With r2SCAN, we obtain for Sr2HfO4 (Pbam, #55) (biaxial ε∥ = +1.5%, (001) plane) an energy relative to the unstrained cell of 5.135 meV/atom and a mean in-plane stress, positive in tension of 3.613 GPa.
Calculations on Ga4NP2As (P-4m2) with GFN1-xTB (tight binding) yield a volume of 20.3 Å³ per atom.